With PET-OMat-S (machine-learned potential), we obtain for monoclinic ordered AgAsS1.5Te0.5Se (#8) an average volume per atom of 26 Å3/atom. With PBE, we obtain for monoclinic Sc3InGa2N6 (#5) an average volume per atom of 11 Å3/atom. Calculations on W3Al (Immm) with r2SCAN yield an average volume per atom of 16 Å3/atom. Calculations on orthorhombic ordered Sn0.5Ge0.5O2 (#65) with PBE yield an average volume per atom of 11 Å3/atom.